First-principles data

SeS5 (P1); PBE+D3(BJ); G_VRH 9.74 GPa; polycrystalline Young's modulus (Hill) 24.50 GPa; ν (Hill average) 0.258; polycrystalline longitudinal sound velocity 3.283 km s⁻¹; polycrystalline transverse sound velocity 1.875 km s⁻¹; Debye temperature from elastic constants 215.3 K